First-principles data

Task: estimate the r2SCAN+rVV10 result for SiMe3(NMe2) adsorbed on bare α-quartz SiO2(0001), closed by siloxane bridges (coverage 0.70 per nm², intact) (remark: not checked against measurements).
Answer: electronic adsorption energy ΔE_ads, exothermic negative -0.52 eV

Q: What does PBEsol on HSE06 geometries give for S on Si's site next to interstitial Cl in diamond cubic Si (Fd-3m) (charge 0, spin 1/2, about Cs symmetry, nucleus: Si with 4 Si at 2.35 to 2.36 Å, 5.61 Å from the atom with the most spin, mean of 2 alike) (remark: the isotropic part lacks core polarization)?
A: The isotropic HFCC of ²⁹Si is -35.1 MHz and the ²⁹Si anisotropic HFCC A_aniso (A∥ = A_iso + 2A_aniso) is -1.51 MHz.

Q: What does r2SCAN meta-GGA give for a Ti–H defect pair (Ti_Si–H_i) in β-silicon nitride (charge -2, Cs symmetry, local vibrational mode: the 3rd highest of 7)?
A: The mode frequency (harmonic) is 1448 1/cm, the harmonic frequency calculated in the 84-atom host supercell with one k-point is 1449 1/cm and the harmonic vibrational frequency with one ¹⁴N atom 2.12 Å from the defect's H replaced by ¹⁵N is 1447 1/cm.

Task: estimate the LDA on r2SCAN+rVV10 geometries result for a ferroelectric o-phase (Pca21) Hf0.5Zr0.5O2 (001) layer between two grounded W (110) contacts (8 cation planes thick, ordered alloy, bcc W strained to fit the film, abrupt single-domain model, polarization counted from cubic fluorite, with 1 O added for each outermost cation at its top interface, polarized away from the top interface) (remark: not checked against measurements).
Answer: shift in the top-electrode electron injection barrier, referenced to the stoichiometric interface 0.44 eV

Task: estimate the r2SCAN meta-GGA result for an O atom (bonded to 3 Ga; 2.16 Å from the defect) at an O vacancy holding one H (charge +1; as H on metal; the missing O was bonded to 3 Ga; nearest metals Ga at 1.8 Å, Ga at 2.0 Å, Ga at 2.3 Å, Ga at 3.1 Å and Ga at 3.2 Å) in Ga2O3 in the amorphous state (remark: not checked against measurements; a learned potential made the glass; without the cell's charged background, about 0.2 eV higher per unit of positive charge; with the core hole its sign may differ).
Answer: O 1s binding energy shift without final-state effects, relative to the O average in the defect-free film 0.23 eV and O 1s binding energy shift without final-state effects, relative to the same atom in the absence of the defect -0.06 eV

Task: estimate the HSE06 on r2SCAN+rVV10 geometries result for a stack of α-In2Se3 (fourfold side down), α-In2Se3 (fourfold side down) and α-In2Se3 (fourfold side up) (bottom to top) in AbBcA BcCaB CbAaC stacking (sites lettered from the bottom, anions in capitals) (remark: not checked against measurements).
Answer: valence band maximum at 0.30 of the way from Γ to M relative to the upper vacuum level -5.498 eV, layer-projected weight of the valence band maximum (VBM) on layer 1 from the bottom 0.00 %, layer-projected weight of the valence band maximum (VBM) on layer 2 from the bottom 53 %, layer-projected weight of the valence band maximum (VBM) on layer 3 from the bottom 47 %, CBM energy at the Γ point referenced to the top-surface vacuum level -5.327 eV and CBM weight on layer 1 from the bottom 93 %

Task: estimate the r2SCAN meta-GGA result for a N–Si defect pair (N_C–Si_C) in cubic diamond (carbon) (charge +1) (remark: such values missed their lab check).
Answer: initial-state C 1s core-level shift (CLS) in binding energy vs. pristine bulk, mean over 3 atoms 1.9 Å from the defect centre 2.29 eV, initial-state C 1s core-level shift (CLS) in binding energy vs. pristine bulk, mean over 3 atoms 2.1 Å from the defect centre -0.34 eV, initial-state C 1s core-level shift (CLS) in binding energy vs. pristine bulk, mean over 6 atoms 2.6 Å from the defect centre 1.06 eV and initial-state C 1s core-level shift (CLS) in binding energy vs. pristine bulk, mean over 3 atoms 3.1 Å from the defect centre 0.91 eV

Q: What does scalar-relativistic ωB97M-V give for an isolated Rb⁰–Rb⁰ atom pair (lowest electronic state found, spin-unrestricted) (remark: unlike r2SCAN's)?
A: The net number of unpaired spins at a separation of 1 Å is 0.00, the net number of unpaired spins at a separation of 1.2 Å is 2 and the net number of unpaired spins at a separation of 1.3 Å is 2.

Q: What does r2SCAN meta-GGA give for a single H trapped at an O vacancy in amorphous Ga–Zn–O with an Ga:Zn cation ratio of 1:5 (charge -1, with H bonded to Zn at 1.63 Å, Zn at 1.87 Å, and 2.49 Å from the nearest O) (remark: a learned potential made the glass; this method's wavenumbers just missed their lab check)?
A: The highest-frequency H vibrational mode (harmonic) is 1508 1/cm and the Bader net charge on hydrogen is -0.44 e.

Task: estimate the transition-state theory on RPBE-D3(0) on r2SCAN+rVV10 geometries result for unsupported single-layer h-BN containing one B monovacancy (V_B) with a single Ar atom on it (remark: not checked against measurements; rough, by a factor of ten or more; no tunnelling).
Answer: base-10 logarithm of the membrane-crossing rate per opening in s⁻¹ from the gas phase at 1 bar and 25 °C -87.0 and base-10 logarithm of the membrane-crossing rate per opening in s⁻¹ from the gas phase at 1 bar and 400 °C -35.3

Task: estimate the rev-vdW-DF2 result for MoO2Cl2(a) → MoO2Cl(a) + Cl(a) on the Mo(110) surface with a preadsorbed chlorine density of 5.3 atoms/nm² (1.12 nm² cell) (remark: the layer rearranges into a higher form than its reference, and a lower one may exist).
Answer: length of the breaking Mo-Cl bond in the transition state 3.01 Å, absolute value of the transition-state imaginary frequency, frozen slab 37 1/cm, Bader charge on the adsorbate in the transition state (net) -2.18 e and zero-point energy contribution to the forward activation barrier -0.01 eV

Task: estimate the RPBE ΔSCF on r2SCAN+rVV10 geometries result for an O atom (bonded to S) of intact adsorbed SO2 on clean Rh(111) surface (coverage 1.01 per nm²) (remark: not checked against measurements).
Answer: O 1s BE shift (after adding the work function of the surface without adsorbates, reference: O attached to S in SO2 vapor) -4.77 eV

Q: What does optB88-vdW//rev-vdW-DF2 give for CH2NH* dissociation to CHNH* + H* on the HfN(100) surface exposing both Hf and N (remark: the same calculation in rev-vdW-DF2 missed its lab check; the program warned about an electronic state)?
A: The forward activation barrier from the adsorbed reactant is 0.70 eV and the saddle-point energy with respect to the gaseous reactant is -1.44 eV.

Task: estimate the transition-state theory with Eckart tunneling on CCSD(T)//ωB97X-D3(BJ) result for the insertion SiHCl3(g) + SiH2(g) → SiH2ClSiHCl2(g) (remark: the same calculation in ωB97M-V missed its lab check on rates; overstated, as the saddle lies below the reactants; may be far slower at low pressure).
Answer: log10 k at 100 °C (high-pressure limit, k in cm³ molecule⁻¹ s⁻¹) -12.8, log10 k at 200 °C (high-pressure limit, k in cm³ molecule⁻¹ s⁻¹) -12.9, log10 k at 300 °C (high-pressure limit, k in cm³ molecule⁻¹ s⁻¹) -13.0 and log10 k at 400 °C (high-pressure limit, k in cm³ molecule⁻¹ s⁻¹) -13.0

Task: estimate the PBEsol (partly with r2SCAN force constants) + T-matrix and Boltzmann transport result for a Br-on-C substitution in 4H-silicon carbide (4H polytype, hexagonal (h) C site, charge +3, no free-carrier scattering, 1e20 defects/cm³, averaged over directions) (remark: the same calculation in r2SCAN missed its lab check on dopants that give free carriers; from a small supercell, whose images affect the defect strongly).
Answer: LTC at 300 K with the defect modelled solely by its mass difference ΔM 182 W m⁻¹ K⁻¹

Task: estimate the LAK + Boltzmann transport result for bcc W(100) roughened by a two-layer-high mound of about one monolayer of its own atoms (161 Å² surface cell) (remark: the same calculation in r2SCAN missed its lab check; the bare face reconstructs in this cell).
Answer: non-specularity 1 − p of electron scattering (0 if specular) 0.913 and surface-scattering contribution to the resistivity–thickness product per surface, thick-film limit 20.93 μΩ cm nm

Task: estimate the r2SCAN+rVV10//rev-vdW-DF2 result for SiH3 adsorbed on Si-terminated tetragonal MoSi2(112) precovered with 7.3 O per nm² (1.24 nm² cell) (remark: the same calculation in rev-vdW-DF2 missed its lab check on clean surfaces; the surface itself rearranges; the layer rearranges into a lower form than its reference; the layer has a lower arrangement that the search missed; may include a further rebuilding of the surface).
Answer: formation energy relative to SiH4(g) and H2(g) -1.03 eV and adsorption energy difference from the bare surface (positive if weaker) -0.18 eV

Q: What does r2SCAN meta-GGA give for a doubly H-occupied O vacancy in amorphous indium gallium oxide (In/Ga = 1/2) (mean over sites) (remark: a learned potential made the glass; not checked against measurements)?
A: The reaction energy per H for filling the vacancy from H2 gas (negative = favorable), charge state 0 when empty and 0 when filled, Fermi level at the CBM is 0.12 eV and the reaction energy per H for filling the vacancy from H2 gas (negative = favorable), charge state +2 when empty and 0 when filled, Fermi level at the CBM is 0.24 eV.

Q: What does r2SCAN + a Boltzmann size-effect model give for rock-salt tin arsenide (averaged over orientations, single crystal with fully diffuse surfaces) (remark: not checked against measurements; its bulk resistivity comes from a calculation that missed its lab check; the phonons aren't converged)?
A: The thin-film resistivity at 295 K and 5 nm thickness is 19.7 μΩ·cm, the thin-film resistivity at 295 K and 10 nm thickness is 14.5 μΩ·cm, the thin-film resistivity at 295 K and 20 nm thickness is 11.8 μΩ·cm and the thin-film resistivity at 295 K and 50 nm thickness is 10.3 μΩ·cm.

Task: estimate the harmonic transition-state theory on rev-vdW-DF2 result for the reaction TaNI* + H* → TaN* + HI* on N-terminated ε-TaN(10-11) (remark: this method missed its lab check on barriers; only an estimate, as no saddle converged).
Answer: log10 of the forward reaction rate per site in s⁻¹ at unit coverages and 200 °C -15.9, log10 of the forward reaction rate per site in s⁻¹ at unit coverages and 300 °C -11.0, log10 of the forward reaction rate per site in s⁻¹ at unit coverages and 400 °C -7.5 and log10 k_b (s⁻¹ per site, unit coverages) at 300 °C 9.5

Q: What does HSE06 hybrid DFT give for interstitial F in a stack of orthorhombic Hf0.5Zr0.5O2 between W(001) electrodes with 6.0 more O per nm² (2.5 Å from the electrode's outer plane at interface 1, 7.5×10¹³ per cm²) (remark: one site in one model; the defect moves or rebonds away from this site)?
A: The defect-induced gain in Bader electrons of the electrode is -0.57 and the net atomic charge of F from Bader analysis is -0.81 e.

Task: estimate the RPBE//r2SCAN+rVV10 result for the reaction benzotriazole → C6H5N3* (with its ring open) on clean TiN(100) surface (1.16 nm² cell) (remark: r2SCAN+rVV10 missed its lab check on barriers).
Answer: activation barrier relative to the adsorbed state 0.29 eV and apparent activation energy relative to the separated reactants 0.51 eV

Task: estimate the LC-ωPBE-D3(BJ)/SMD//B3LYP-D4 result for Ge–Ge bond scission by aqueous OH⁻ in Ge(GeH3)(SiH3)(OH)-GeH3 (SiGe cluster model) (3 further explicit waters, etchant at 1 mol/L, associative path) (remark: this method missed its lab check).
Answer: Gibbs free energy of the product complex relative to the separated reactants at 25 °C 21.6 kJ mol⁻¹

Q: What does rev-vdW-DF2 give for the reaction Mo(NH3)Cl3* → MoCl3* + NH3* on Mo/N-terminated β-Mo2N(001) (remark: this method puts whole depositions too far uphill; the program warned about an electronic state)?
A: The reaction energy with each species adsorbed separately is 0.12 eV.